Task: estimate the TPSS result for orthorhombic ordered Zr0.5Ti0.5Si2 (Pmmn) (+2% biaxial strain in the (010) plane).
Answer: calculated band gap 0.00 eV

Task: estimate the DFT (r2SCAN) result for a 2D slab of HfS2Se2Sn (remark: doubtful).
Answer: work function 6.09 eV

Q: What does HSE06@PBE give for hexagonal CO2 (P6_222)?
A: The calculated band gap is 8.51 eV.

Q: What does DFT (r2SCAN) give for Ge3Si3N8 (P31c)?
A: The hole mass (harmonic mean over directions) is 1.398 m_e.

Task: estimate the hybrid DFT (HSE06) result for a 2D slab of molybdenum sulfide (MoS2) (+3% uniaxial strain along a shortest lattice vector) (remark: doubtful: it includes the strain energy of another functional's geometry).
Answer: energy relative to the unstrained cell 8.143 meV/atom

Q: What does r2SCAN+rVV10 give for trigonal Pt-Ni-Sn compound PtNiSn2 (P-3m1)?
A: The calculated band gap is 0.00 eV.

Task: estimate the PBE+D3(BJ) result for monoclinic ordered WSe0.25S1.75 (Cm) (-0.8% biaxial strain in the (100) plane).
Answer: lattice constant a 25.13 Å, lattice constant b 3.144 Å, lattice constant c 5.442 Å, density 8.218 g/cm³, mean distance to the nearest neighbour 2.412 Å and shortest distance from W to its first shell of neighbours 2.396 Å

Task: estimate the HSE06@PBE result for orthorhombic ordered Cd0.6Zn0.2Hg0.2Se0.2Te0.8 (C222).
Answer: calculated smallest direct gap 1.021 eV

Task: estimate the PBE+D3(BJ) result for ScInGeS (P3m1).
Answer: bulk modulus 52 GPa

Q: What does SevenNet-l3i5 (machine-learned potential) give for tetragonal Ti-Mn-Fe compound Ti2MnFe (P4/mmm)?
A: The formation energy is -0.47 eV/atom.

Task: estimate the DFT (PBE) result for tetragonal lead calcium ruthenium oxide (PbCaRu2O6) (I-42m).
Answer: volume 12.2 Å³/atom

Q: What does DFT (PBEsol) give for TiHfGe2Si2 (C2) (remark: doubtful: it includes the strain energy of another functional's geometry)?
A: The formation energy is -0.54 eV/atom.